DFT results

GaP with 2×10¹³ cm⁻³ Mg at +0.6% strain was studied in effective-mass theory with HSE06 parameters and dopant level, where its dopant ionisation energy equals 43.5 meV.

Within VASP (r²SCAN), GaP (dopant: Zn, dopant density: 1×10¹⁵/cm³, applied strain: +0.5%) is found to have a dopant ionisation energy of 53.9 meV, a ⟨r²⟩^(1/2) of 2.14 nm and a dopant freeze-out temperature of 93.5 K.

Within VASP (PBEsol), +0.33%-strained Si with [Al] = 1 × 10¹⁴ cm⁻³ is found to have a dopant ionisation energy of 41.0 meV, a ⟨r²⟩^(1/2) of 2.64 nm and a dopant freeze-out temperature of 59.3 K.

GaP:Cd ([Cd] = 2×10¹⁶ cm⁻³, ε = +0.6%) was studied in VASP (r²SCAN), where its dopant ionisation energy equals 64.6 meV, its ⟨r²⟩^(1/2) equals 1.83 nm and its dopant freeze-out temperature equals 161 K.

Within VASP (PBEsol), +0.36%-strained Si with [As] = 9 × 10¹⁴ cm⁻³ is found to have a dopant ionisation energy of 33.5 meV, a ⟨r²⟩^(1/2) of 3.34 nm and a dopant freeze-out temperature of 60.2 K.

Within VASP (PBEsol), InP:Cd ([Cd] = 8×10¹⁶ cm⁻³, ε = +0.6%) is found to have a dopant ionisation energy of 36.1 meV, a ⟨r²⟩^(1/2) of 2.81 nm and a dopant freeze-out temperature of 142 K.

Within VASP (PBEsol), 1×10¹³ cm⁻³ Ge-doped GaAs with +0.3% lattice strain is found to have a dopant ionisation energy of 24.5 meV, a ⟨r²⟩^(1/2) of 4.04 nm and a dopant freeze-out temperature of 32.9 K.

InP with 1.5×10¹⁴ cm⁻³ C at +0.6% strain was studied in effective-mass theory with HSE06 parameters and dopant level, where its dopant ionisation energy equals 35.8 meV and its ⟨r²⟩^(1/2) equals 2.78 nm.

Si at +0.6% strain with dopant density N_B = 5 × 10¹⁶ cm⁻³ was studied in VASP (r²SCAN), where its dopant ionisation energy equals 32.7 meV, its ⟨r²⟩^(1/2) equals 3.18 nm and its dopant freeze-out temperature equals 129 K.

+0.36%-strained InP with Zn impurities at a density of 9×10¹⁴ cm⁻³ was studied in VASP (r²SCAN), where its dopant ionisation energy equals 40.9 meV, its ⟨r²⟩^(1/2) equals 2.54 nm and its dopant freeze-out temperature equals 73.8 K.